Calculated properties

## PbGeO2 [No. 7], sheet, 2 ML
rev-vdW-DF2 results
electron affinity (EA): 2.73 eV

## ordered TiSi0.5Ge1.5 [No. 5]
LDA results
density of states within about 0.2 eV of the Fermi energy: 0.363 states/eV per atom

## ordered Ba0.5Sr0.5PbS2O8 [No. 6]
PBE results
crystallographic density Dx: 5.006 g/cm^3
average distance from each atom to its closest neighbor: 1.678 angstrom
unit-cell edge length a: 7.124 angstrom
lattice constant b: 5.524 angstrom
lattice parameter c: 8.628 angstrom
angle β between the conventional lattice vectors a and c: 90.84 degrees

## Fe-Pt-Ni compound FePtNi2 [No. 74]
EAM (force field) results
bulk modulus: 189 GPa

## rocksalt cesium fluoride (1 1 0) surface, 12.6 Å thick film
PBEsol results
electron affinity (EA): 0.73 eV

## ordered CoAs0.5Sb0.5 (0 1 0) surface [No. 8], 16.4 Å thick film
LDA results
density of states within about 0.2 eV of the Fermi energy: 0.756 states/eV per atom

## ordered Cd0.625Hg0.125Zn0.25Se [No. 156], Sb_Cd defect (site 5 of 5), 6.67% Sb doping
PBE+D3 results
remark: doubtful
net spin magnetization integrated over the cell: 0.335 μB
max. atomic spin moment ms: 0.217 μB

## CdZrCSe (11-20) surface [No. 156], 8.0 Å thick film
PBE0@PBE results
electron affinity (EA): 3.09 eV